Computed values

KCrMnO4 [Pnma] was studied in PBE+U, where its largest spin moment on one atom equals 3.570 μB.
w-aluminum nitride (+1% [0001] uniaxial strain) was studied in SevenNet-l3i5+D3(BJ) (machine-learned potential), where its energy relative to the unstrained cell equals 0.996 meV/atom and its uniaxial stress, positive in tension equals 3.084 GPa.
cobalt nickel tin sulfide (CoNiSnS$_{4}$) [Cm] was studied in r2SCAN, where its density of states within about 0.2 eV of the Fermi level equals 0.309 states/eV per atom.
Within optB88-vdW, MnCoPtNi [Pmmm] is found to have a net magnetic moment of 1.09 μB per atom.